Computed values

crystal; symmetry; system; method; remark; substitution energy [eV]
SrRhPF; P4/nmm, #129; S at the P position (SP), 1 in every 8 substituted; GGA-PBEsol; -; 0.07
ilmenite-type nickel titanate; -; Rh at the Ti position (RhTi), 1 in every 8 substituted; GGA-PBEsol; not the ground state; 6.81
MgY₂Ag; Fm-3m, #225; Pt at the Ag position (PtAg), 1 in every 8 substituted; GGA-PBEsol; -; -1.76
FeCo₃Pt₄; I4/mmm, #139; Ir at the Co position (IrCo) (next to 4 Co and 8 Pt), 1 in every 12 substituted; TM; doubtful: it includes the strain energy of another functional's geometry; 0.48
Na₃B₂₀; P2/m, #10; C at the B position (CB) (site 2 of 6), 1 in every 40 substituted; r²SCAN; -; -0.73
Ti₃Mn₈Al; P3m1, #156; vanadium at the Ti position (next to 3 Al, 12 Mn and 1 Ti), 1 in every 9 substituted; PET-OMAD-S (machine-learned potential); -; 0.53
In₄Al₃P₆Sb; P1, #1; Se at the P position (SeP) (site 1 of 6), 1 in every 12 substituted; GGA-PBEsol; doubtful; 0.41
RuNi₃Si₈; Fmmm, #69; In at the Si position (InSi), 1 in every 16 substituted; HSE06; doubtful: it includes the strain energy of another functional's geometry; 1.31
ZnGeO3; Pnma; Mo substituting for Ge, 1 in 8; r²SCAN; -; -0.18
arsenic triselenide (As₂Se₃); C2/m, #12; Ga at the As position (GaAs) (3-fold site), 1 in every 12 substituted; rVV10; -; -0.47
KFeTi2O6; C2/c; N substituting for O (site 3 of 3), 1 in 24; r²SCAN; not the ground state; 4.76
RuPt; P4/nmm; Al substituting for Pt, 1 in 16; HSE06; -; -1.94